DFT results

the C_Si–H complex near the interface between SiO2 and the polar faces of 4H-SiC (5.8 Å into the 4H-SiC from its (0001) silicon-face interface with SiO2 (interface 1)) was studied in DFT-r2SCAN (remark: one site in one model; the passivant doesn't stay bonded at the defect; the same calculation in HSE06 missed its lab check), where its transition level above valence band of 4H-SiC (+1/0) equals 1.12 eV and its transition level above valence band of 4H-SiC (0/-1) equals 2.39 eV.